Simulation summary

We ran r2SCAN+rVV10 on GaAsSeS3 (P1) (at 300 K) and found that its median mean free path of heat-carrying phonons is 36 nm, its median group speed of heat-conducting phonon modes is 2.1 km s⁻¹ and its median relaxation time τ of the heat carriers is 16 ps. We ran r2SCAN+rVV10 on Mo₂S₃Se (P3m1) and found that its a-axis CTE at 300 K is 6.4 ×10⁻⁶ K⁻¹, its coefficient of linear thermal expansion (CLTE) parallel to b at 300 K is 6.4 ×10⁻⁶ K⁻¹ and its lattice thermal expansion coefficient (1/c)(dc/dT) at 300 K is 9.8 ×10⁻⁶ K⁻¹.